NH3 on Ir(211) was studied in RPBE//rev-vdW-DF2 (remark: the same calculation in rev-vdW-DF2 missed its lab check on binding energies), where its adsorption Gibbs free energy ΔG_ads(T, p) at T = 200 °C and p = 10 Pa, harmonic approximation equals 0.20 eV, its adsorption Gibbs free energy ΔG_ads(T, p) at T = 300 °C and p = 10 Pa, harmonic approximation equals 0.42 eV and its adsorption Gibbs free energy ΔG_ads(T, p) at T = 400 °C and p = 10 Pa, harmonic approximation equals 0.64 eV.

CH2CHCH2 adsorbed on Mo(110) already carrying 10.7 O adatoms per square nanometre (simulation cell of 1.12 nm² in the surface plane) was studied in rev-vdW-DF2 (remark: this method missed its lab check on clean surfaces; the layer rearranges into a higher form than its reference, and a lower one may exist; the layer has a lower arrangement that the search missed), where its reaction energy of formation from gaseous CH4 and gaseous H2 equals 1.80 eV and its coverage-induced change in adsorption energy from the clean surface (positive if weaker) equals 0.69 eV.

Within r2SCAN with a full core hole, an O atom (neighbours Ga at 1.91 Å (which has 5 O), In at 2.11 Å (5 O), In at 2.15 Å (6 O); 2.41 Å from the defect) at an O vacancy (charge 0; the missing O was bonded to 1 In and 3 Ga; nearest metals Ga at 1.8 Å, Ga at 2.3 Å, Ga at 2.3 Å, In at 2.4 Å and Ga at 3.6 Å) in a-InGaZnO4 (convolved with a 1 eV broadening function, energies calibrated on the observed peak of ZnO) (remark: not checked against measurements; a learned potential made the glass; it may ionize in a larger cell) is found to have an O K-edge absorption cross section at the 1st of 5 peaks of 0.96 Mb, a σ_abs at O K-edge peak 2 of 5 of 0.81 Mb, an O K-edge XANES peak cross-section (peak 3 of 5) of 0.74 Mb, a peak absorption cross section σ_peak at the oxygen K edge (4th peak out of 5) of 0.58 Mb and a peak absorption cross section σ_peak at the oxygen K edge (5th peak out of 5) of 0.36 Mb.

Within PBEsol on rescaled r2SCAN geometries, a free-standing (100) slab, 1.21 nm thick, of NbAs (niobium monoarsenide) (I41md) (thickness of 7 atomic planes) (remark: not checked against measurements) is found to have an energy per atom relative to the bulk crystal at 0 K of 0.455 eV/atom and an excess energy normalized by the nominal surface area at 0 K of 2.54 J/m².

F_O in amorphous In-Ga-Zn-O (In:Ga:Zn = 10:1:1) (O site originally coordinated by four In atoms at 2.09, 2.15, 2.26 and 2.42 Å) was studied in DFT (r2SCAN) (remark: a learned potential made the glass; not checked against measurements; one site in one model; in a larger cell the conduction band may take its electrons), where its transition level ε(+1/-1) measured down from the CBM equals -1.39 eV.

the gas-phase reaction AlCl2(OiPr) → AlCl(OiPr) + Cl was studied in a collision-limit estimate on ωB97M(2)//PBE0-D3(BJ) (remark: not checked against measurements), where its log10(k∞,max/s⁻¹) at 200 °C equals -36.6, its log10(k∞,max/s⁻¹) at 300 °C equals -27.2 and its log10(k∞,max/s⁻¹) at 400 °C equals -20.7.

Within DFT (r2SCAN), polar orthorhombic (Pca21) HfO2 with Y on 6.25% of the cation sites and compensating vacancies on 1.56% of the O sites ((111) film at -3% biaxial strain, one quasi-random Hf30Y2O63 cell, single domain, axis 1 the long one and 3 along the polarization as counted from fluorite) (remark: not checked against measurements) is found to have a piezoelectric modulus e33 of -1.70 C/m2, a piezoelectric modulus e31 of -0.91 C/m2, a piezoelectric modulus e32 of -1.54 C/m2, a piezoelectric modulus e15 of -0.08 C/m2 and a piezoelectric modulus e24 of 0.78 C/m2.

an Mo atom inserted into amorphous HfSiO4 (averaged over cells with only the lowest-energy site of each counted) was studied in r2SCAN+rVV10 on r2SCAN geometries (remark: not checked against measurements; a learned potential made the glass; charge or spin leaves the guest in some cells), where its transition level ε(+1/0) measured from the VBM equals 3.60 eV.